DFT results

MgGeN2(010) on top of Rb2S(110)
functional: r²SCAN+rVV10
work per unit area to separate the interface into two free surfaces: 0.627 J/m²
shortest interatomic distance across the interface: 2.32 angstrom
interface dipole barrier: 1.67 eV

MoP(10-10) on top of ferroelectric orthorhombic HfO2(100)
functional: r²SCAN+rVV10
remark: this method failed a lab check: work of separation
work per unit area to separate the interface into two free surfaces: 0.797 J/m²

Co2AlSi2(01-11) on top of MnAs(10-10)
functional: r²SCAN+rVV10
work per unit area to separate the interface into two free surfaces: 1.96 J/m²
shortest interatomic distance across the interface: 2.41 angstrom
contact potential difference: -0.283 eV

CuAu3(110) on top of Ba3P4(010)
functional: r²SCAN+rVV10
remark: this method failed a lab check: work of separation
work per unit area to separate the interface into two free surfaces: 1.58 J/m²

Fm-3m TaN(100) on I4/mmm Ca4Bi2O(001)
functional: r²SCAN+rVV10
remark: this method failed a lab check: work of separation
work per unit area to separate the interface into two free surfaces: 1.02 J/m²

Fm-3m Pt(111) on Imm2 SrSi6N8(100)
functional: r²SCAN+rVV10
remark: this method failed a lab check: work of separation
work per unit area to separate the interface into two free surfaces: 2.35 J/m²

R-3 CaSnO3(0001) on P-3m1 CaMg2Sb2(0001)
functional: r²SCAN+rVV10
work per unit area to separate the interface into two free surfaces: 0.962 J/m²
shortest interatomic distance across the interface: 2.07 angstrom
interface dipole barrier: -4.13 eV

TaNi2(110) on top of Au(111), lattice match 2
functional: r²SCAN+rVV10
work per unit area to separate the interface into two free surfaces: 3.33 J/m²
shortest interatomic distance across the interface: 2.61 angstrom
contact potential difference: -0.266 eV

PaOBr3(001) on top of GaAs(110)
functional: r²SCAN+rVV10
work per unit area to separate the interface into two free surfaces: 0.123 J/m²
shortest interatomic distance across the interface: 3.12 angstrom
interface dipole barrier: 0.241 eV

MgGeO3(110) on top of YI3(0001)
functional: r²SCAN+rVV10
work per unit area to separate the interface into two free surfaces: 0.219 J/m²
shortest interatomic distance across the interface: 3.08 angstrom
interface dipole barrier: 0.337 eV

Cu(111) on top of Ru(10-10)
functional: r²SCAN+rVV10
work per unit area to separate the interface into two free surfaces: 3.97 J/m²
shortest interatomic distance across the interface: 2.40 angstrom
contact potential difference: -0.0610 eV

I4/mmm La2BiO2(103) on P-4m2 HgCdTe2(100) [zincblende (110)]
functional: r²SCAN+rVV10
remark: this method failed a lab check: work of separation
work per unit area to separate the interface into two free surfaces: 0.539 J/m²